{"formula": "ZrAl3", "sg": "R-3m", "xc": "hybrid DFT (HSE06)", "electronic density of states near the Fermi level (within about 0.4 eV) [states/eV per atom]": 0.335}
{"formula": "Al4Ir5RuMo2", "sg": "No. 139", "case": "+1.6% uniaxial deformation along [100], cell otherwise fixed", "xc": "r2SCAN+SOC", "electronic density of states near the Fermi level (within about 0.4 eV) [states/eV per atom]": 0.296}
{"formula": "Co5FeTe6", "sg": "No. 148", "xc": "DFT-PBEsol", "electronic density of states near the Fermi level (within about 0.4 eV) [states/eV per atom]": 0.889, "G_VRH [GPa]": 62.00, "Young's modulus (Voigt–Reuss–Hill average) [GPa]": 161.7, "max. Γ phonon freq. (computed cell) [cm-1]": 245.9, "mixing enthalpy with respect to P63/mmc CoTe and P63/mmc FeTe [meV/atom]": 3.754, "Poisson's ratio from the Hill-averaged bulk and shear moduli": 0.304}
{"formula": "cubic NbBaO3", "xc": "hybrid DFT (HSE06)", "electronic density of states near the Fermi level (within about 0.4 eV) [states/eV per atom]": 0.215}
{"formula": "SrPdMnGe2", "sg": "F222", "xc": "hybrid DFT (HSE06)", "electronic density of states near the Fermi level (within about 0.4 eV) [states/eV per atom]": 0.347, "spin polarisation near the Fermi level [%]": 16.60, "largest atomic spin magnetic moment [μ_B]": 4.301}
{"formula": "AgCu3K2Cs2", "sg": "No. 25", "xc": "AM05", "electronic density of states near the Fermi level (within about 0.4 eV) [states/eV per atom]": 0.384, "mixing enthalpy with respect to Pmm2 Cs4Cu3Ag and Pmm2 K4Cu3Ag [meV/atom]": 11.66}
{"formula": "Al2In3SbTe6", "sg": "No. 12", "xc": "DFT (r2SCAN)", "electronic density of states near the Fermi level (within about 0.4 eV) [states/eV per atom]": 0.232, "G_VRH [GPa]": 17.36, "Young's modulus (Voigt–Reuss–Hill average) [GPa]": 44.57, "max. Γ phonon freq. (computed cell) [cm-1]": 226.2, "mixing enthalpy with respect to R-3m InSbTe2 and R-3m InAlTe2 [meV/atom]": 11.94, "Poisson's ratio from the Hill-averaged bulk and shear moduli": 0.284}
{"formula": "ordered Hf0.25Ti0.75S0.75Se1.25", "sg": "No. 6", "xc": "rVV10", "electronic density of states near the Fermi level (within about 0.4 eV) [states/eV per atom]": 0.308}
{"formula": "Rh2NiScB2", "sg": "No. 66", "xc": "optB88-vdW", "electronic density of states near the Fermi level (within about 0.4 eV) [states/eV per atom]": 0.444}
{"formula": "Co6Ti2Sc3Lu", "sg": "No. 8", "xc": "DFT-PBEsol", "electronic density of states near the Fermi level (within about 0.4 eV) [states/eV per atom]": 0.678, "spin polarisation near the Fermi level [%]": 10.58, "largest atomic spin magnetic moment [μ_B]": 0.538, "mixing enthalpy with respect to Cmmm Sc2TiCo3 and Cmmm Lu2TiCo3 [meV/atom]": 5.953}
{"formula": "Zr6C5", "sg": "No. 12", "xc": "rev-vdW-DF2", "electronic density of states near the Fermi level (within about 0.4 eV) [states/eV per atom]": 0.290}
{"formula": "CrV3Zr4Ge4", "sg": "No. 12", "xc": "DFT-PBEsol", "electronic density of states near the Fermi level (within about 0.4 eV) [states/eV per atom]": 0.529, "G_VRH [GPa]": 84.03, "Young's modulus (Voigt–Reuss–Hill average) [GPa]": 215.1, "max. Γ phonon freq. (computed cell) [cm-1]": 311.0, "Poisson's ratio from the Hill-averaged bulk and shear moduli": 0.280, "longitudinal sound velocity vl (polycrystalline) [km/s]": 6.133}
{"formula": "cadmium selenide", "sg": "No. 154", "case": "in the unit cell of HgSe", "xc": "LDA (VWN)", "electronic density of states near the Fermi level (within about 0.4 eV) [states/eV per atom]": 0.093}
{"formula": "Al3CuRu2", "sg": "No. 123", "xc": "DFT (r2SCAN)", "electronic density of states near the Fermi level (within about 0.4 eV) [states/eV per atom]": 0.362, "max. Γ phonon freq. (computed cell) [cm-1]": 401.9}
{"formula": "In2Ge2ScGaTe6", "sg": "C2", "xc": "WC", "electronic density of states near the Fermi level (within about 0.4 eV) [states/eV per atom]": 0.321}
{"formula": "ordered Ba0.5Ca0.5N2", "sg": "No. 5", "xc": "TPSS", "electronic density of states near the Fermi level (within about 0.4 eV) [states/eV per atom]": 0.472}
{"formula": "PbHgCuLiTe4", "sg": "No. 82", "xc": "DFT-PBEsol", "electronic density of states near the Fermi level (within about 0.4 eV) [states/eV per atom]": 0.312, "G_VRH [GPa]": 11.01, "Young's modulus (Voigt–Reuss–Hill average) [GPa]": 29.86, "max. Γ phonon freq. (computed cell) [cm-1]": 344.1, "mixing enthalpy with respect to I-42m Cu2HgPbTe4 and I-42m Li2HgPbTe4 [meV/atom]": -3.359, "Poisson's ratio from the Hill-averaged bulk and shear moduli": 0.356}
{"formula": "ordered Hf0.5Ti0.5RuO4", "sg": "No. 35", "case": "in the unit cell of HfZr2TiO8", "xc": "DFT (LDA)", "electronic density of states near the Fermi level (within about 0.4 eV) [states/eV per atom]": 0.536}
{"formula": "TiO3", "sg": "R-3m", "xc": "DFT-PBEsol", "electronic density of states near the Fermi level (within about 0.4 eV) [states/eV per atom]": 0.535, "spin polarisation near the Fermi level [%]": -82.43, "largest atomic spin magnetic moment [μ_B]": 0.676}
{"formula": "Ge3As4", "sg": "No. 227", "xc": "r2SCAN+SOC", "electronic density of states near the Fermi level (within about 0.4 eV) [states/eV per atom]": 0.523}
{"formula": "IrO2", "sg": "P42/mnm", "xc": "hybrid DFT (HSE06)", "electronic density of states near the Fermi level (within about 0.4 eV) [states/eV per atom]": 0.383}
{"formula": "ordered Hf0.5Zr0.5V5", "sg": "No. 12", "case": "+1.6% (001) biaxial strain", "xc": "DFT-PBEsol", "electronic density of states near the Fermi level (within about 0.4 eV) [states/eV per atom]": 1.609, "direction-averaged in-plane stress σip (positive for tension) [GPa]": 1.944}
{"formula": "Rh2PdNi3Ca6", "sg": "No. 71", "xc": "DFT (r2SCAN)", "electronic density of states near the Fermi level (within about 0.4 eV) [states/eV per atom]": 0.497, "max. Γ phonon freq. (computed cell) [cm-1]": 235.9, "mixing enthalpy with respect to Fm-3m Ca2NiPd and Fm-3m Ca2NiRh [meV/atom]": 2.449}
{"formula": "GaIn5N6", "sg": "No. 10", "xc": "DFT-PBEsol", "electronic density of states near the Fermi level (within about 0.4 eV) [states/eV per atom]": 0.170, "G_VRH [GPa]": 89.12, "Young's modulus (Voigt–Reuss–Hill average) [GPa]": 229.8, "Poisson's ratio from the Hill-averaged bulk and shear moduli": 0.289, "longitudinal sound velocity vl (polycrystalline) [km/s]": 5.998, "speed of sound (shear waves, polycrystal) [km/s]": 3.266}